DFT results

amorphous In-Ga oxide (In:Ga = 2:1), H atom (of a hydroxyl; nearest O at 0.979 and 2.02 Å; its O has Ga at 1.83 Å (which has 4 O), In at 2.16 Å (6 O)) at interstitial H (charge -1; as a hydroxyl; nearest metals Ga at 2.3 Å, In at 2.6 Å, Ga at 2.7 Å, In at 3.0 Å and Ga at 3.5 Å) by LAK on r2SCAN geometries (remark: such values missed their lab check, which had only other elements; a learned potential made the glass; it may ionize in a larger cell; metals trap two of the electrons, and in HSE06 such forms are almost never as stable as charge +1; includes a lasting rearrangement of the glass) => quadrupole coupling C_Q of ²H 0.252 MHz, field-gradient asymmetry η 0.06
cubic nickel monoaluminide (space group No. 221), interstitial oxygen diffusion by PBEsol on rescaled r2SCAN geometries (remark: not checked against measurements) => migration barrier for diffusion in three dimensions (without zero-point energy) 0.12 eV, migration barrier for diffusion in three dimensions (with zero-point energy from r2SCAN) 0.09 eV